Computed values

We ran r2SCAN+rVV10 on SiH2(NEt2)2 adsorbed on hydroxylated wurtzite ZnO(0001), with 5.6 bridging OH per nm² (molecular adsorption, coverage 0.69 nm⁻²) (remark: the slab has an unscreened polarization field; a bond of the surface opens) and found that its shortest adsorbate–surface N–Zn distance is 2.11 Å, its shortest adsorbate–surface H–Zn distance is 1.79 Å, its shortest adsorbate–surface Si–O distance is 1.62 Å, its largest adsorption-induced change in Si-N bond length is 0.299 Å, its largest adsorption-induced change in Si-H bond length is 0.080 Å and its largest adsorption-induced change in C-N bond length is 0.026 Å.